DFT results

crystal & case & method & remark & ε(+4/+2) relative to the valence band maximum of bixbyite In2O3 [eV] \\
\hline
complex of one oxygen vacancy and 2 additional hydrogen atoms near the boundary between an amorphous Al2O3 film and bixbyite-phase In2O3(001) & a-Al2O3 side of interface 1, d = 0.1 Å & HISS & one site in one model; one charge is only metastable; the passivant doesn't stay bonded at the defect; the defect moves or rebonds away from this site; includes a wider rearrangement of the stack; an unsure charge correction; its depth differs with its charge; the same calculation in HSE06 missed its lab check & 3.56 \\